Computed values

At the r2SCAN+rVV10 level, a neutral In vacancy in antiperovskite La3InN (space group Pm-3m) (In-rich) shows an unrelaxed formation energy E<sub>f</sub> of 4.02 eV.

According to DFT (r2SCAN), a neutral vacant Mo site in MoAl<sub>5</sub> (space group P6<sub>3</sub>22) (Mo-rich) has an unrelaxed formation energy E<sub>f</sub> of 3.54 eV and a net moment change of 0.0 Bohr magnetons.

According to DFT (r2SCAN), a neutral vacant S site in ZnGa<sub>4</sub>As<sub>4</sub>S (space group R3m) (S-rich) has an unrelaxed formation energy E<sub>f</sub> of 4.21 eV and a net moment change of 0.0 Bohr magnetons.

At the DFT (r2SCAN) level, a neutral vacant Ti site in TiRu<sub>3</sub>O<sub>8</sub> (space group Immm) (Ti-rich) shows an unrelaxed formation energy E<sub>f</sub> of 12.19 eV.

At the r2SCAN+rVV10 level, a neutral vacant Se site in ordered CdTe<sub>0.875</sub>Se<sub>0.125</sub> (space group F-43m) (Se-rich) shows an unrelaxed formation energy E<sub>f</sub> of 3.92 eV and a net moment change of 0.0 Bohr magnetons.

At the DFT (r2SCAN) level, a neutral vacant C site in Ta<sub>6</sub>C<sub>3</sub>N (space group R3) (Wyckoff 3a, (x, y, z) = (0, 0, 0.91), C-rich chemical potentials) shows an unrelaxed formation energy E<sub>f</sub> of 1.35 eV and a net moment change of 0.0 Bohr magnetons.

According to DFT (r2SCAN), a neutral vacant S site in Nb<sub>14</sub>S<sub>5</sub> (space group Pnma) (S-rich chemical potential, lattice site 4c, frac. coords. [0.29, 0.25, 0.08]) has an unrelaxed formation energy E<sub>f</sub> of 3.47 eV and a net moment change of 0.0 Bohr magnetons.

According to DFT (r2SCAN), a neutral vacant P site in ordered Hf<sub>0.5</sub>Ti<sub>1.5</sub>P (space group I4mm) (Wyckoff 2a, (x, y, z) = (0, 0, 0.81), P-rich chemical potentials) has an unrelaxed formation energy E<sub>f</sub> of 5.31 eV.